Calculated properties

the reaction CH3OH* → CH2OH* + H* on Ru(10-15) precovered with 2.4 Me-amd per nm², 1.69 nm² cell, Me-amd: N,N'-dimethylacetamidinate by rev-vdW-DF2 (remark: this method missed its lab check on clean surfaces' barriers; the clean surface's cell may differ in width) => transition-state energy relative to that on the clean surface, both referenced to the gas phase 0.53 eV